{"formula": "Ruddlesden-Popper Sr2TiO4", "case": "stress-free, space group I4/mmm, the ideal Ruddlesden-Popper cell's axes a ≤ b, single domain at 0 K and fixed strain", "xc": "r2SCAN+rVV10 with its own Born charges and ε∞", "remark": "this method missed its lab check", "static permittivity along a": 67.1, "static permittivity along b": 67.1, "static permittivity along c": 18.2}